DFT results

| formula | symmetry | method | hole effective mass along the heaviest direction [mₑ] | m*_DOS,h [mₑ] | valence band effective density of states N_v at 300 K [per cm³] |
|---|---|---|---|---|---|
| Bi3InSe6 | R3m | HSE06 + SOC | 0.38 | 0.35 | 5.3e+18 |
| TaSr3O6 | P2_1/c, no. 14 | HSE06 | 3.1 | 4.5 | 2.4e+20 |
| V3NiS6 | P-1, no. 2 | HSE06 | 7.6 | 1.2 | 3.4e+19 |